Simulation summary

Calculations on rock-salt YN [Fm-3m, #225] with DFT-PBEsol (remark: without LO-TO splitting) yield an ω_max(Γ) of 185 1/cm.
Calculations on a freestanding sheet of InS (+1.5% in-plane uniaxial strain perpendicular to the shortest lattice vector, other dimensions fixed) with DFT-PBE yield an average nearest-neighbor distance ⟨d_NN⟩ of 2.556 Å, a thickness excluding van der Waals radii of 5.152 Å, a min. S–1NN distance of 2.556 Å and a maximum distance from S to its first-shell neighbors of 2.563 Å.
With PET-OMat-S+D3(BJ) (machine-learned potential), we obtain for SiGeO4 [Cmmm, #65] a V/N of 9 Å³ per atom.
With DFT-PBE, we obtain for HfNbSiO6 [Imm2] a density of states within about 0.2 eV of the Fermi energy of 0.156 states/eV per atom.
Calculations on Mg2Br3I [P3m1, #156] (pressurized to 1 GPa) with r2SCAN+rVV10 yield a calculated minimum direct energy gap of 3.748 eV.
Calculations on Hg2SSe [P3m1, #156] (+0.5% [0001] uniaxial strain) with HSEsol yield a calculated band gap of 0.0 eV.
Calculations on B2 AlNi [Pm-3m] with DFT-PBEsol yield a density of states within about 0.2 eV of the Fermi energy of 0.418 states/eV per atom and an average electron speed at the Fermi level of 7.289 10⁵ m/s.
With DFT-PBE, we obtain for FeNi3B4 [Cm, #8] a density of states within about 0.2 eV of the Fermi energy of 0.376 states/eV per atom, a near-E_F spin polarization of 21.80 % and a maximum site-projected spin moment of 0.464 μ_B.
Calculations on Ti3ZrO8 [Cmmm, #65] with DFT (r2SCAN) yield an E_form of -3.2 eV/atom.
With DFT (r2SCAN), we obtain for Ni5AuZn6 [Pmmm, #47] (uniaxially strained by +1% along [100], zero transverse strain) a density of states within about 0.4 eV of the Fermi energy of 0.323 states/eV per atom.
Calculations on Ge3Si3N8 [R-3m, #166] with DFT-PBEsol yield a calculated minimum direct energy gap of 2.598 eV.
Calculations on TaNb3C2N2 [Pmm2, #25] (-1.5% biaxial strain parallel to (100)) with DFT-PBE yield a lattice constant a of 3.083 Å, a length of lattice vector b of 5.374 Å, a cell length c of 5.183 Å, a calculated density of 9.895 g/cm3, an average nearest-neighbor distance ⟨d_NN⟩ of 2.190 Å and a min. C–1NN distance of 2.189 Å.
With PBE+D3(BJ), we obtain for W2SSe3 [P3m1, #156] (+0.75% biaxial strain parallel to (0001)) (remark: doubtful) a total (electronic + ionic) dielectric constant of 13.
With DFT (r2SCAN), we obtain for Na3V6N11 [P4bm] (+3.6% biaxial strain in the (100) plane) an average electron effective mass of 1.85 m0.
With PBE+D3(BJ), we obtain for MgZnCl4 [C2/m, #12] (+2.4% biaxial strain parallel to (100)) a V/N of 22 Å³ per atom.
With GFN1-xTB (tight binding), we obtain for GeSi2N4 [Cc] (-1% biaxial strain in the (010) plane) a strain energy per atom of 2.465 meV per atom and a mean in-plane stress σ_∥ (positive = tensile) of -3.616 GPa.
Calculations on ScIn3N4 [Pm-3m, #221] with PET-OMAD-S (machine-learned potential) yield a V/N of 12 Å³ per atom.
With SCAN, we obtain for W3Mo [C2/m, #12] (atomic ordering with R-3m symmetry) (remark: doubtful: it includes the strain energy of another functional's geometry) an energy relative to the ordered P2/m structure of -0.359 meV per atom.
Calculations on Ba2SrTi3O9 [Cmmm, #65] (uniaxially strained by +1.6% along [100], zero transverse strain) with DFT-PBEsol (remark: doubtful: the result may have an error that comes from the set-up or the analysis) yield an average electron effective mass of 0.57 m0.
With PBE+D3(BJ), we obtain for WMoS3Se [P3m1, #156] (+1.6% biaxial strain parallel to (0001)) a V/N of 18 Å³ per atom.
With DFT (LDA), we obtain for As2Se3 [C2/m, #12] an average electron effective mass of 0.20 m0. Experimentally, As2Se3 (phase not stated) has an electron mass of 0.36 m_e.
With DFT (LDA), we obtain for BN [P63/mmc, #194] an average electron effective mass of 0.49 m0.
Calculations on CsAuSe [Cmcm] (+0.75% biaxial strain in the (001) plane) with DFT-PBEsol yield an average electron effective mass of 0.35 m0.
With PET-OMat-S (machine-learned potential), we obtain for Ga2AlSb3 [Cm, #8] a V/N of 30 Å³ per atom.